Computed values

We ran PBE+D3(BJ) on HfAsI [P3m1] (under -1% of biaxial strain in the (0001) plane (on the ordered crystal's own axes)) and found that its calculated widest gap near the Fermi level is 1.084 eV and its calculated gap between filled and empty levels is 1.084 eV.

We ran LAK on a free-standing 2D crystal of WSSe and found that its calculated widest gap near the Fermi level is 2.028 eV and its calculated gap between filled and empty levels is 2.028 eV.

We ran HSE06@PBE on tetragonal K$_{4}$SrSe$_{2}$F$_{2}$ [P4/mmm] and found that its calculated widest gap near the Fermi level is 2.091 eV and its calculated gap between filled and empty levels is 2.091 eV.

We ran r2SCAN+rVV10 on the neutral H interstitial in rutile SnO$_{2}$ [P4$_{2}$/mnm] (24-atom simulation cell) and found that its calculated widest gap near the Fermi level is 1.401 eV and its calculated gap between filled and empty levels is 0.000 eV. In experiments on undoped SnO2 (rutile, P42/mnm), the band gap is 3.7 eV.

When vanadium substituting for W (next to 6 Se) in trigonal W$_{2}$Se$_{3}$Te [P3m1] (V doping level: 12.5%) is calculated with DFT-LDA, the calculated widest gap near the Fermi level is 0.640 eV and the calculated gap between filled and empty levels is 0.000 eV.

We ran HSEsol on neutral interstitial Sc in orthorhombic SrSc$_{2}$ZrO$_{6}$ [Pmc2$_{1}$] (40-atom simulation cell) and found that its calculated widest gap near the Fermi level is 4.211 eV, its calculated gap between filled and empty levels is 0.786 eV, its net spin moment of the cell is 1 μB and its largest spin moment on one atom is 0.279 μB.

We ran mBJ on a neutral vacancy on the Ca sublattice (10-fold site) in anti-Ruddlesden-Popper Ca$_{4}$Sb$_{2}$O (35-atom simulation cell) and found that its calculated widest gap near the Fermi level is 1.474 eV and its calculated gap between filled and empty levels is 0.000 eV.

When monoclinic Mg$_{4}$CdZnO$_{6}$ [P2/m] is calculated with r2SCAN+rVV10, the calculated widest gap near the Fermi level is 3.120 eV and the calculated gap between filled and empty levels is 3.120 eV.

When KInTe2 [I4/mcm] is calculated with HSE06 hybrid DFT, the calculated widest gap near the Fermi level is 1.784 eV and the calculated gap between filled and empty levels is 1.784 eV.

When a neutral vacancy on the Al sublattice in monoclinic AlPSe$_{4}$ [C2] (36-atom simulation cell) is calculated with r2SCAN+D3(BJ), the calculated widest gap near the Fermi level is 1.394 eV and the calculated gap between filled and empty levels is 0.280 eV.

When rhombohedral ScInN$_{2}$ [R$\bar{3}$m] (+1.6% biaxial strain in the (0001) plane ({111} of the parent cubic lattice)) is calculated with HSE06 hybrid DFT, the calculated widest gap near the Fermi level is 3.180 eV and the calculated gap between filled and empty levels is 3.180 eV.

We ran HSE06@PBE on CuPt-ordered GaAlAs$_{2}$ and found that its calculated widest gap near the Fermi level is 1.533 eV and its calculated gap between filled and empty levels is 1.533 eV.

We ran DFT (PBEsol) on Ta substituting for Hf in HfTiO4 [P21212] (1 in 4) and found that its calculated widest gap near the Fermi level is 2.835 eV and its calculated gap between filled and empty levels is 0.000 eV. In experiments on HfTiO4 (orthorhombic, Pbcn), the optical gap is 3.42 eV (film, as deposited, indirect allowed transition, XPS Hf:Ti 0.48:0.52, optical absorption).

When monoclinic MgZn$_{4}$O$_{5}$ [Cm] is calculated with HSEsol, the calculated widest gap near the Fermi level is 2.725 eV and the calculated gap between filled and empty levels is 2.725 eV. When Zn0.8Mg0.2O (alloy, wurtzite, P63mc) is measured, the optical gap is 3.75 eV (film, 300 K, nominal composition, Mg fraction 0.1725 by EDX, Tauc plot of absorption).

We ran PBEsol+D3(BJ) on the neutral F interstitial in wurtzite AlP (36-atom simulation cell) and found that its calculated widest gap near the Fermi level is 1.817 eV and its calculated gap between filled and empty levels is 0.000 eV. As measured, undoped AlP (phase not stated) has a band gap of 2.45 eV (approximate).

We ran TPSS on a neutral Ge antisite on the Si site (site 4 of 4) in triclinic GeSi$_{2}$ [P$\bar{1}$] (24-atom simulation cell) and found that its calculated widest gap near the Fermi level is 0.549 eV and its calculated gap between filled and empty levels is 0.549 eV.

When a neutral vacancy on the Ga sublattice in orthorhombic GaAs [Cmc2$_{1}$] (32-atom supercell at +1% (10$\bar{1}$0) epitaxial strain) is calculated with DFT (PBE), the calculated widest gap near the Fermi level is 0.403 eV and the calculated gap between filled and empty levels is 0.000 eV. As measured, undoped GaAs (zincblende, F-43m) has a band gap of 1.42 eV (298 K).

When anatase TiO2 [I41/amd] (under +2.4% of biaxial strain in the (001) plane) is calculated with GFN1-xTB (tight binding) (remark: doubtful: it relaxed to a cell whose proportions differ from the given one's by over 8%), the calculated widest gap near the Fermi level is 1.595 eV and the calculated gap between filled and empty levels is 1.595 eV. Experimentally, unstrained TiO2 (anatase, I41/amd) has a band gap of 3.2 eV (bulk).

When S substituting for O in orthorhombic CsO [Immm] (sublattice concentration 1/16) is calculated with HSE06@PBE, the calculated widest gap near the Fermi level is 3.242 eV and the calculated gap between filled and empty levels is 3.242 eV.

When a neutral vacancy on the O sublattice in alpha-cristobalite SiO$_{2}$ [P4$_{1}$2$_{1}$2] (24-atom simulation cell) is calculated with HSE06@PBE, the calculated widest gap near the Fermi level is 7.048 eV and the calculated gap between filled and empty levels is 7.048 eV. Experimentally, undoped SiO2 (amorphous, fused silica) has a band gap of 9.0 eV (298 K).

When Cu substituting for Zn (site 1 of 2) in hexagonal ZnO [P6$_{3}$mc] (Cu doping level: 6.25%) is calculated with HSE06 hybrid DFT, the calculated widest gap near the Fermi level is 0.818 eV, the calculated gap between filled and empty levels is 0.000 eV, the net spin moment of the cell is 1 μB and the largest spin moment on one atom is 0.615 μB. In the lab, undoped ZnO (phase not stated) shows a band gap of 3.2 eV (near room temperature).

We ran PBE0 on Ga substituting for Pb (next to 3 Se and 3 Te) in trigonal Pb$_{3}$Se$_{2}$Te [P$\bar{3}$m1] (-1.5% (0001) biaxial strain ({111} of the parent cubic lattice), 16.7% Ga-doped) and found that its calculated widest gap near the Fermi level is 0.210 eV and its calculated gap between filled and empty levels is 0.000 eV.

We ran DFT (PBE) on Sn substituting for Al (6-fold site) in monoclinic Sc$_{3}$YAl$_{2}$N$_{6}$ [C2] (sublattice concentration 1/6) and found that its calculated widest gap near the Fermi level is 0.882 eV and its calculated gap between filled and empty levels is 0.000 eV.

When N substituting for O in rutile HfO2 [P42/mnm] (1 in 16) is calculated with LAK, the calculated widest gap near the Fermi level is 2.329 eV and the calculated gap between filled and empty levels is 1.942 eV. Experiment gives undoped HfO2 (phase not stated) a band gap of 5.65 eV (300 K).

We ran DFT (PBEsol) on trigonal GaAlN$_{2}$ [P3m1] and found that its calculated widest gap near the Fermi level is 2.602 eV and its calculated gap between filled and empty levels is 2.602 eV.

When a neutral vacancy on the Cd sublattice (site 2 of 2) in rhombohedral CdZn$_{2}$S$_{3}$ [R3] (24-atom simulation cell) is calculated with DFT-LDA (remark: doubtful: the moment doesn't fit the electron count, so bands are partly filled on this k-mesh), the calculated widest gap near the Fermi level is 1.284 eV and the calculated gap between filled and empty levels is 0.000 eV.

When Pb substituting for In in 2H delafossite CuInO$_{2}$ (sublattice concentration 1/8) is calculated with optB86b-vdW+U, the calculated widest gap near the Fermi level is 0.318 eV and the calculated gap between filled and empty levels is 0.000 eV.

We ran optB88-vdW on monoclinic Li$_{2}$H$_{2}$SeO$_{5}$ [P2$_{1}$] and found that its calculated widest gap near the Fermi level is 4.154 eV and its calculated gap between filled and empty levels is 4.154 eV.

We ran DFT (PBE) on a neutral vacancy on the O sublattice (site 5 of 6) in tetragonal W$_{3}$MoO$_{12}$ [P4] (32-atom simulation cell) and found that its calculated widest gap near the Fermi level is 0.822 eV and its calculated gap between filled and empty levels is 0.000 eV.

We ran DFT (PBE) on a neutral P antisite on the Ga site (site 2 of 6) in trigonal Ga$_{3}$PAs$_{2}$ [P3m1] (36-atom simulation cell) and found that its calculated widest gap near the Fermi level is 0.210 eV and its calculated gap between filled and empty levels is 0.210 eV.

When Hg substituting for In in rhombohedral In$_{2}$S$_{3}$ [R$\bar{3}$c] (sublattice concentration 1/12) is calculated with r2SCAN meta-GGA, the calculated widest gap near the Fermi level is 0.933 eV and the calculated gap between filled and empty levels is 0.000 eV. Experimentally, undoped In2S3 (β, I41/amd) has a band gap of 2.0 eV.

We ran DFT-LDA on a neutral vacancy on the Al sublattice in AlSb (32-atom simulation cell) and found that its calculated widest gap near the Fermi level is 0.846 eV and its calculated gap between filled and empty levels is 0.000 eV. As measured, undoped AlSb (zincblende, F-43m) has a band gap of 1.62 eV.